(101)-oriented α-cristobalite SiO2 with a single-silanol surface concentration of 4.9 × 10¹⁴ cm⁻², O atom (in C6H14O3V; bonded to C and V; one of 2 alike) of the adsorbed product of the step O-H* + VO(OiPr)3 → O-VO(OiPr)2* + iPrOH, surface concentration Γ = 0.61 nm⁻² by PBEsol ΔSCF on r2SCAN+rVV10 geometries (remark: its lab check passed, but had no case like this; the product may have lower forms) => core-level O 1s binding energy (from the vacuum level of the adsorbate-free surface, calibrated to one measured line) 537.45 eV, core-level O 1s binding-energy shift (relative to the substrate's own line) -0.49 eV